Computed values

molybdenum monophosphide [P-6m2, hexagonal] (+1.6% uniaxial strain along [0001]) was studied in AM05, where its electronic DOS in a window of about ±0.2 eV centered on the Fermi energy equals 0.370 states/eV per atom, its avg. Fermi velocity vF equals 6.498 10⁵ m/s, its direction-averaged Drude plasma frequency equals 5.632 eV, its free-carrier plasma energy in the ab plane equals 5.286 eV, its free-carrier plasma energy in the c direction equals 6.266 eV and its direction-averaged resistivity scaling figure of merit (ρ0λ) equals 11.00 10⁻¹⁶ Ω m².
Within DFT (r2SCAN), β1-AlCu3 [Fm-3m, cubic] is found to have an electronic DOS in a window of about ±0.2 eV centered on the Fermi energy of 0.256 states/eV per atom, an avg. Fermi velocity vF of 12.24 10⁵ m/s, a direction-averaged Drude plasma frequency of 9.278 eV and a direction-averaged resistivity scaling figure of merit (ρ0λ) of 7.113 10⁻¹⁶ Ω m².
NiAs-type CuSn (-1% uniaxial strain along [0001]) was studied in DFT (PBEsol), where its electronic DOS in a window of about ±0.2 eV centered on the Fermi energy equals 0.327 states/eV per atom, its avg. Fermi velocity vF equals 11.64 10⁵ m/s, its direction-averaged Drude plasma frequency equals 8.271 eV, its free-carrier plasma energy in the ab plane equals 8.576 eV, its free-carrier plasma energy in the c direction equals 7.625 eV and its direction-averaged resistivity scaling figure of merit (ρ0λ) equals 8.923 10⁻¹⁶ Ω m².
Within optB88-vdW, Au2LaB2 [I4/mmm, tetragonal] is found to have an electronic DOS in a window of about ±0.2 eV centered on the Fermi energy of 0.297 states/eV per atom.